Q: What does DFT-LDA give for WMoS2Te2 (P3m1) (at 2 GPa) (remark: doubtful: the gap is so narrow that the bands may be crossed or inverted)?
A: The calculated smallest direct gap is 1.314 eV.